First-principles data

Formula; System; Method; Remark; Quadrupole coupling C_Q of ⁷¹Ga [MHz]
amorphous phase of InGaZnO4 (3 K/ps quench); Ga atom (bonded to 5 O at 1.80 to 2.19 Å), pristine structure from quench run 7; HSE06 on r²SCAN geometries; "such values missed their lab check; a learned potential made the glass"; 20.6